First-principles data

Q: What does r2SCAN+rVV10 give for half-Heusler YPdSb (space group F-43m)?
A: The heat of formation is -1.2 eV/atom.

Q: What does r²SCAN give for H_i in TaMoBeB (space group Amm2)?
A: The E_b of one added H atom is -0.58 eV, the ΔV on adding one H atom is 2.1 Å³ and the H-induced change in net cell magnetic moment (one atom added) is 0.00 Bohr magnetons.

Q: What does PBEsol give for ZrO2: monoclinic ZrO2 with 1 N, 1 Ti and 1 H added, and 1 Zr removed, in charge state −2, structure 2b59d2?
A: The ΔE vs. initial structure is -2.17 eV.

Q: What does a fit to the RPA's screening (on r2SCAN's bands) give for ZrPtGe (space group F-43m)?
A: The range-separation parameter μ is 1.39 Å⁻¹.

Q: What does r2SCAN+rVV10 give for YRhZn (space group Pnma)?
A: The heat of formation is -0.7 eV/atom.

Q: What does r2SCAN+rVV10 give for SrB4N4Te (space group P2_1/m)?
A: The net magnetic moment μ is 0.0 μB per atom.

Q: What does r²SCAN give for the (110) surface of SmVB4 (space group Pbam)?
A: The E_vac − E_F is 3.2 eV.

Q: What does r2SCAN give for CdTe, doped with 10^16.8 cm⁻³ P, grown at 480 °C with anion share 0.42 (remark: in holes, at the solubility limit)?
A: The base-10 logarithm of the doping limit per cm³ is 18.15.